Simulation summary

1. Sc4ZrO (space group C2/c), (010) surface: r2SCAN+rVV10 E_vac − E_F 3.5 eV
2. YFeB2 (space group Pnma), (112) surface: r2SCAN meta-GGA E_vac − E_F 3.5 eV
3. Hf5C4N (space group Immm), (010) surface: r2SCAN meta-GGA E_vac − E_F 3.4 eV
4. Hf-Pd-Ga compound HfPdGa (space group No. 189), (30-32) slab: r2SCAN meta-GGA E_vac − E_F 4.1 eV